Simulation summary

DFT (PBEsol) predicts that FeNi2Ge in P4/mmm (-2% biaxial strain in the (001) plane) (remark: not the ground state) has a cell parameter a of 3.460 Å, a lattice parameter c of 3.654 Å, a density ρ of 9.333 g cm⁻³, an average nearest-neighbor distance of 2.447 Å, a minimum first-shell distance around Ni of 2.447 Å and a largest Ni–ligand distance in the first coordination shell of 2.516 Å.